DFT results

Task: estimate the DD-PBE0 result for chlorine incorporated in place of oxygen in an amorphous Ga-Zn-O network (Ga-to-Zn ratio of 5 to 1) (O site, first coordination shell in the undefected structure: 2 Ga (1.81, 1.92 Å) + 1 Zn (2.02 Å)) (remark: a learned potential made the glass; not checked against measurements; one site in one model).
Answer: O vacancy filling energy relative to ½Cl2 (q = 0 empty, q = +1 filled, EF at the CBM, negative if exothermic) -0.18 eV and O vacancy filling energy relative to ½Cl2 (q = +2 empty, q = +1 filled, EF at the CBM, negative if exothermic) -2.67 eV

Q: What does hybrid DFT (HSE06) give for nitrogen incorporated in place of oxygen in an amorphous Ga-Zn-O network (Ga-to-Zn ratio of 1 to 2) (O site, first coordination shell in the undefected structure: 2 Ga (1.86, 1.88 Å) + 1 Zn (1.96 Å)) (remark: a learned potential made the glass; not checked against measurements, and a related check on crystals missed; one site in one model)?
A: The O vacancy filling energy relative to ½N2 (q = 0 empty, q = -1 filled, EF at the CBM, negative if exothermic) is -0.88 eV and the O vacancy filling energy relative to ½N2 (q = +2 empty, q = -1 filled, EF at the CBM, negative if exothermic) is -1.94 eV.

Q: What does HISS give for N on O's site in amorphous Ga-Zn oxide (Ga:Zn = 1:1) (at an O site originally bonded to Ga at 1.85 Å, Ga at 1.89 Å, Zn at 2.12 Å, Zn at 2.25 Å) (remark: a learned potential made the glass; not checked against measurements, and a related check on crystals missed; one site in one model)?
A: The O vacancy filling energy relative to ½N2 (q = 0 empty, q = -1 filled, EF at the CBM, negative if exothermic) is -1.12 eV and the O vacancy filling energy relative to ½N2 (q = +2 empty, q = -1 filled, EF at the CBM, negative if exothermic) is -2.88 eV.

Q: What does HSE06 (relaxed in HSE06) give for a-InGaZnO (In:Ga:Zn = 3:2:1) with one O atom replaced by Cl (on a host O site, original nearest neighbours Ga (1.88 Å), Ga (1.89 Å), In (2.25 Å) and In (2.29 Å)) (remark: a learned potential made the glass; not checked against measurements; one site in one model; includes a lasting rearrangement of the glass)?
A: The O vacancy filling energy relative to ½Cl2 (q = 0 empty, q = +1 filled, EF at the CBM, negative if exothermic) is -1.57 eV and the O vacancy filling energy relative to ½Cl2 (q = +2 empty, q = +1 filled, EF at the CBM, negative if exothermic) is -2.04 eV.